- monoclinic Mn₂Fe₃Co₂Ni₃ [Pm, monoclinic], neutral vacant Co site (Va(Co)) (next to 2 Co, 4 Fe, 4 Mn and 2 Ni), 30 atoms/cell: GGA-PBEsol (remark: doubtful) mean outward displacement of first-shell atoms from the defect site -0.005 angstrom, maximum host-atom displacement 0.080 angstrom
- tetragonal SrRhCoSi₂ [I-4m2, tetragonal], neutral Rh on the Co site (Rh(Co)), 25 atoms/cell: r²SCAN mean outward displacement of first-shell atoms from the defect site 0.065 angstrom, maximum host-atom displacement 0.071 angstrom
- rhombohedral Mg₂PtGaO₆ [R3, rhombohedral], neutral Ga on the Pt site (Ga(Pt)), 40 atoms/cell: r²SCAN mean outward displacement of first-shell atoms from the defect site 0.022 angstrom, maximum host-atom displacement 0.172 angstrom
- Be2HgZn3Te6 [Cm], neutral Zn vacancy (site 3 of 3), 36-atom cell: r²SCAN mean outward displacement of first-shell atoms from the defect site -0.117 angstrom, maximum host-atom displacement 0.193 angstrom
- K2MoO3S [C2/m], neutral O vacancy (2-fold site), 28-atom cell: HSE mean outward displacement of first-shell atoms from the defect site 0.281 angstrom, maximum host-atom displacement 0.284 angstrom
- tetragonal Ba₂CuGa₃Al₄ [P-4m2, tetragonal], neutral vacant Ba site (Va(Ba)), 30 atoms/cell: r²SCAN mean outward displacement of first-shell atoms from the defect site -0.052 angstrom, maximum host-atom displacement 0.309 angstrom
- orthorhombic ScPdAg [Cmcm, orthorhombic], neutral vacant Ag site (Va(Ag)), 36 atoms/cell: r²SCAN mean outward displacement of first-shell atoms from the defect site -0.045 angstrom, maximum host-atom displacement 0.174 angstrom
- tetragonal Y₂CoNiB₂N₂ [P-4m2, tetragonal], neutral vacant Ni site (Va(Ni)), 32 atoms/cell: GGA-PBEsol mean outward displacement of first-shell atoms from the defect site 0.072 angstrom, maximum host-atom displacement 0.079 angstrom
- orthorhombic Mn₅Al [Cmmm, orthorhombic], neutral vacant Mn site (Va(Mn)) (site 2 of 3), 36 atoms/cell: GGA-PBEsol (remark: doubtful) mean outward displacement of first-shell atoms from the defect site -0.091 angstrom, maximum host-atom displacement 0.186 angstrom
- tetragonal Nb₂PtPd₉ [P4/mmm, tetragonal], neutral vacant Pd site (Va(Pd)) (site 3 of 4), 24 atoms/cell: r²SCAN mean outward displacement of first-shell atoms from the defect site -0.043 angstrom, maximum host-atom displacement 0.072 angstrom
- Sr2Mg5In3 [P-4m2], neutral In-on-Sr antisite, 30-atom cell: r²SCAN mean outward displacement of first-shell atoms from the defect site -0.052 angstrom, maximum host-atom displacement 0.288 angstrom
- hexagonal Hf₂CSb [P6₃/mmc, hexagonal], neutral vacant C site (Va(C)), 32 atoms/cell: r²SCAN mean outward displacement of first-shell atoms from the defect site 0.059 angstrom, maximum host-atom displacement 0.059 angstrom